Calculated properties

amorphous ternary oxide containing indium and zinc in a mole ratio of 1 to 3, Zn atom (bonded to 3 O; to 4 O without the defect; 2.25 Å from the defect) at an O vacancy holding one H (charge -1; as H on metal; the missing O was bonded to 3 In and 1 Zn; nearest metals In at 1.7 Å, Zn at 2.0 Å, Zn at 2.2 Å, Zn at 2.7 Å and Zn at 3.0 Å) by r2SCAN meta-GGA (remark: not checked against measurements; a learned potential made the glass; it may ionize in a larger cell; metals trap two of the electrons, and in HSE06 such forms are almost never as stable as charge +1; without the cell's charged background, about 0.2 eV higher per unit of positive charge; with the core hole its sign may differ) -> initial-state zinc 1s core-electron binding energy minus its mean value in the film without defects 1.10 eV, initial-state Zn 1s core-level shift (CLS) from the same atom's binding energy in the pristine structure 0.64 eV
a free-standing (-101) film of 8 cation layers cut from monoclinic (P21/c) ZrO2, with 1 NH3 taken up on each face per 35 Å² cell by one-shot HSE06 on r2SCAN+rVV10 orbitals and geometries (remark: not checked against measurements; sensitive to the arrangement of H; the k-mesh can miss a band edge) -> E_vac − E_VBM averaged over both surfaces 6.32 eV, mean of the top- and bottom-surface EAs 1.08 eV, theoretical band-gap energy (counting any surface states) 5.24 eV